With HISS, we obtain for a Zn-for-Au substitution (next to 1 Au, 1 In and 6 Sn) in hexagonal Au2InSn3 in P-6m2 (substituted fraction x = 1/12) a DOS near E_F (about ±0.4 eV) of 0.376 states/eV per atom.
Calculations on cubic Ba2HoNbO6 in Fm-3m with r²SCAN yield a cell volume per atom of 15 Å³ per atom.
With r2SCAN+SOC, we obtain for the neutral Pt vacancy (site 2 of 4) in tetragonal Hf2Pt9Bi in P4/mmm (24 atoms per supercell, pure elements as reference) (remark: doubtful: it includes the strain energy of another functional's geometry) a defect formation energy of 2.0 eV.
Calculations on neutral interstitial N in monoclinic Mg6Pt5Au in P2/m (periodic cell with 24 atoms) with HSE06 yield a DOS near E_F (about ±0.4 eV) of 0.192 states/eV per atom.
Calculations on the (0001) surface of MgMn2F6 in R-3 (20.3 Å film) with r²SCAN yield a max. atomic spin moment m_s of 4.418 Bohr magnetons.
Calculations on a Cd-for-Tl substitution in rhombohedral KTlO2 in R-3m (substituted fraction x = 1/13) with LDA yield a computed width of the largest electronic gap close to E_F of 0.834 eV and a computed occupied-unoccupied gap of 0.000 eV.
With HISS, we obtain for the (110) surface of AgAlO2 in I-42d (10.5 Å film) a VBM depth below vacuum of 7.3 eV.
Calculations on the (110) surface of MnRh2Al in Fm-3m (8.4 Å film) with HSE06 yield a work function φ of 4.6 eV.
With r²SCAN, we obtain for tetragonal AgCd2InS4 in I-42m a lattice parameter a of 5.892 Å and a c lattice constant of 11.52 Å.
With HSE06, we obtain for a (10-10)-oriented film of La2PdAl6 (film thickness ~10 Å, plane indexed on the ordered lattice, In replacing the outermost Al atoms) a DOS near E_F (about ±0.2 eV) of 0.352 states/eV per atom.
With r²SCAN, we obtain for YMnAu4 in P4/mmm a cell volume per atom of 19 Å³ per atom.
Calculations on the (010) surface of LaY2RhPd2Sn3 in Amm2 (6.5 Å film) with r²SCAN yield a DOS near E_F (about ±0.2 eV) of 0.525 states/eV per atom.
With HSE03, we obtain for a neutral native O interstitial in cubic Ca6PtO8 in Fm-3m (periodic cell with 30 atoms) a computed width of the largest electronic gap close to E_F of 3.099 eV and a computed occupied-unoccupied gap of 3.099 eV.
With HSE06, we obtain for a Ga-for-Fe substitution in β-LiFePO4 (substituted fraction x = 1/4) a substitutional energy of 2.9 eV.
With HISS, we obtain for tetragonal rutile VO2 a DOS near E_F (about ±0.4 eV) of 0.000 states/eV per atom and a max. atomic spin moment m_s of 0.872 Bohr magnetons.
Calculations on monoclinic Ni5Ge in C2/m with PBEsol yield a DOS near E_F (about ±0.4 eV) of 1.387 states/eV per atom, a spin polarization near E_F of -9.66 % and a max. atomic spin moment m_s of 0.130 Bohr magnetons.
Calculations on the (100) surface of NiAsS in Pca21 (11.2 Å film) with MS1 yield a DOS near E_F (about ±0.2 eV) of 0.442 states/eV per atom.
Calculations on HfZr3Ru4Co16 in P-43m with r²SCAN yield a mass per unit volume of 9.673 g cm⁻³, an average distance from each atom to its closest neighbor of 2.516 Å, a lattice parameter a of 6.760 Å, an average nearest-neighbor distance around Zr (CN = 16) of 2.836 Å and an average nearest-neighbor distance around Hf (CN = 16) of 2.824 Å.
With PBEsol, we obtain for rhombohedral BaSr2Lu4O9 in R3 a harmonic mean of the directional hole effective masses of 1.128 m0 and a Ba3Lu4O9–Sr3Lu4O9 mixing energy (R3 endmembers as reference) of -9.872 meV/atom.
Calculations on monoclinic Zr5Ga2C3 in C2/m with r2SCAN+SOC yield a DOS near E_F (about ±0.4 eV) of 0.295 states/eV per atom.
With PBEsol+D3(BJ), we obtain for a two-dimensional (2D) nanosheet of orthorhombic GaSBr in Pmn2_1 (3 monolayers) a VBM depth below vacuum of 6.6 eV.
With r2SCAN+D3(BJ)-ATM, we obtain for the neutral Ga vacancy in orthorhombic Sc2GaAl2N5 in Imm2 (50 atoms per supercell, pure elements as reference) a defect formation energy of 7.4 eV.
Calculations on the (11-20) surface of BaSrMgPd in R3m (9.1 Å film) with HSE06 yield a work function φ of 2.7 eV.
Calculations on the (010) facet of orthorhombic TiTaMo3 in Fmm2 (9.1 Å thick) with HSE06 (remark: doubtful: it includes the strain energy of another functional's geometry) yield a surface energy per unit area of 2.7 J/m^2.